{"compound": "TaTi2Mg6O5N4", "space_group": "P-3m1, trigonal", "method": "r²SCAN", "net moment [μB/atom]": 0.00}
{"compound": "Ce3Be3Cr2O12", "space_group": "Ia-3d", "method": "r²SCAN+U", "net moment [μB/atom]": 0.30}
{"compound": "Al3Pd4Mg", "space_group": "I4/mmm, tetragonal", "method": "r²SCAN", "net moment [μB/atom]": 0.00}
{"compound": "Na2AuP", "space_group": "Cmcm", "method": "r²SCAN", "net moment [μB/atom]": 0.00}
{"compound": "MoO2F", "space_group": "P63/m, hexagonal", "method": "r²SCAN+U", "remark": "the magnetic order is undecided", "net moment [μB/atom]": 0.08}
{"compound": "Ga4Ge3SiO8N4", "space_group": "P2", "method": "r²SCAN", "net moment [μB/atom]": 0.00}
{"compound": "Zn2Si5O12", "space_group": "P212121, orthorhombic", "method": "r²SCAN", "net moment [μB/atom]": 0.00}
{"compound": "SrThOs4B4", "space_group": "F222", "method": "r²SCAN", "net moment [μB/atom]": 0.00}
{"compound": "VGaNa3O4", "space_group": "P3m1, trigonal", "method": "r²SCAN", "net moment [μB/atom]": 0.00}
{"compound": "Mn7Co3O11", "space_group": "P21, monoclinic", "method": "r²SCAN+U", "net moment [μB/atom]": 0.00}
{"compound": "LiMgGeSi2N5", "space_group": "P21", "method": "r²SCAN", "net moment [μB/atom]": 0.00}
{"compound": "BiLa2Rb4SbF16", "space_group": "P1, triclinic", "method": "GGA-PBEsol", "net moment [μB/atom]": 0.00}
{"compound": "Sn4Cu8Mg8LiGe4", "space_group": "F-43m, cubic", "method": "r²SCAN+rVV10", "net moment [μB/atom]": 0.00}
{"compound": "Cu3NiSr4", "space_group": "P-6m2, hexagonal", "method": "r²SCAN", "net moment [μB/atom]": 0.00}
{"compound": "FeBe4Al", "space_group": "F-43m", "method": "LDA", "net moment [μB/atom]": 0.00}
{"compound": "CrLiSb4O8", "space_group": "P-4b2, tetragonal", "method": "r²SCAN", "remark": "the magnetic order is undecided", "net moment [μB/atom]": 0.21}